DFT results

rhombohedral La2Th3 (space group R-3m) | r2SCAN+rVV10 | density: 9.87 g/cm³ | energy above competing phases: 10 meV/atom | cohesive energy: 5.49 eV/atom | states at Fermi level: 1.32 per eV per atom
rhombohedral FeCo3Ge (space group R3m) | r2SCAN | density: 8.82 g/cm³ | energy above competing phases: 79 meV/atom | cohesive energy: 4.61 eV/atom | states at Fermi level: 0.54 per eV per atom
cubic RuZn6 (space group Fm-3m) | r2SCAN | density: 7.85 g/cm³ | energy above competing phases: -36 meV/atom | cohesive energy: 2.31 eV/atom | states at Fermi level: 0.41 per eV per atom
triclinic Mg2V4O9 (space group P-1) | r2SCAN+U | density: 4.40 g/cm³ | energy above competing phases: 36 meV/atom
trigonal ZrSn2O6 (space group P-31m) | r2SCAN | density: 6.41 g/cm³ | energy above competing phases: 99 meV/atom | cohesive energy: 5.64 eV/atom
orthorhombic Ho4BS3 (space group Cmmm) | r2SCAN | density: 7.81 g/cm³ | energy above competing phases: 10 meV/atom | states at Fermi level: 0.24 per eV per atom
tetragonal CaGeN (space group P4/nmm) | r2SCAN | density: 4.42 g/cm³ | energy above competing phases: 33 meV/atom | cohesive energy: 4.36 eV/atom | states at Fermi level: 0.17 per eV per atom
rhombohedral VMo2C2 (space group R-3m) | r2SCAN | density: 8.04 g/cm³ | energy above competing phases: 78 meV/atom | cohesive energy: 6.48 eV/atom | states at Fermi level: 0.51 per eV per atom
hexagonal Mg2ZnBN3 (space group P6_3/mmc) | r2SCAN | density: 3.28 g/cm³ | energy above competing phases: 6 meV/atom | cohesive energy: 4.50 eV/atom
NaTlS2 (space group Pna21) | r2SCAN+rVV10 | density: 4.36 g/cm³ | energy above competing phases: 29 meV/atom | cohesive energy: 3.08 eV/atom
rhombohedral SrAu8Bi3 (space group R3m) | r2SCAN+rVV10 | density: 14.73 g/cm³ | energy above competing phases: 19 meV/atom | cohesive energy: 3.55 eV/atom | states at Fermi level: 0.26 per eV per atom
monoclinic Ca4YO(BO3)3 (yttrium calcium oxyborate) (space group Cm) | r2SCAN | density: 3.29 g/cm³ | energy above competing phases: 2 meV/atom | cohesive energy: 6.54 eV/atom; vs measured: density 3.269 g/cm³
tetragonal In4Se (space group I4/m) | r2SCAN+rVV10 | density: 7.03 g/cm³ | energy above competing phases: 115 meV/atom | cohesive energy: 2.80 eV/atom | states at Fermi level: 0.38 per eV per atom
NiAsO3 (space group R3) | r2SCAN+U | density: 5.83 g/cm³ | energy above competing phases: 238 meV/atom
cubic Sc4Pt3Ga (space group Im-3m) | r2SCAN | density: 9.68 g/cm³ | energy above competing phases: 32 meV/atom | cohesive energy: 5.65 eV/atom | states at Fermi level: 0.48 per eV per atom
tetragonal Sc4CdZn3 (space group P4/mmm) | r2SCAN | density: 5.25 g/cm³ | energy above competing phases: 1 meV/atom | states at Fermi level: 0.75 per eV per atom
rhombohedral LuCu4Be (space group R3m) | r2SCAN | density: 9.27 g/cm³ | energy above competing phases: 13 meV/atom | cohesive energy: 4.15 eV/atom | states at Fermi level: 0.39 per eV per atom
cubic ZrCu5 (space group F-43m) | PBEsol | density: 8.68 g/cm³ | energy above competing phases: 4 meV/atom | states at Fermi level: 0.69 per eV per atom
orthorhombic ThWB4 (space group Cmmm) | r2SCAN | density: 11.18 g/cm³ | energy above competing phases: -13 meV/atom | cohesive energy: 7.00 eV/atom | states at Fermi level: 0.33 per eV per atom; vs measured: density 11.25 g/cm³ (X-ray density, X-ray diffraction)
Co7Pd6 (space group R-3m) | r2SCAN | density: 10.40 g/cm³ | energy above competing phases: -2 meV/atom | cohesive energy: 4.46 eV/atom | states at Fermi level: 0.69 per eV per atom
rhombohedral K3Au3Sb2 (space group R-3m) | rev-vdW-DF2 | density: 6.60 g/cm³ | energy above competing phases: -27 meV/atom
monoclinic SnIrSe (space group P2_1/c) | r2SCAN | density: 10.59 g/cm³ | energy above competing phases: 11 meV/atom | cohesive energy: 4.76 eV/atom
monoclinic NbIBr2Cl (space group C2/m) | r2SCAN+rVV10 | density: 4.59 g/cm³ | energy above competing phases: 22 meV/atom | cohesive energy: 3.54 eV/atom
orthorhombic Ti3CrAl2 (space group Cmmm) | r2SCAN | density: 4.54 g/cm³ | energy above competing phases: 45 meV/atom | cohesive energy: 4.41 eV/atom | states at Fermi level: 0.28 per eV per atom